rev-vdW-DF2//r2SCAN+rVV10 run on OH-terminated α-cristobalite SiO₂(101) with 4.9 OH nm⁻² as single silanols, reaction O-H* + Nb(NtBu)(NEt2)3 → O-Nb(NtBu)(NEt2)2* + HNEt2 (first ligand exchange), computational cell spanning 1.63 nm^2 (remark: not checked against measurements) finished: initial-state adsorption energy ΔE_ads (negative if energetically favourable) = -1.24 eV, energy of reaction ΔEr (reactants and products both separated) = -1.44 eV, reaction energy from separated reactants to separated products at the most favorable site found = -1.63 eV, energy change on going from infinitely separated reactants to surface-bound products, before any desorb = -1.75 eV, ΔE for desorption of the volatile product = 0.31 eV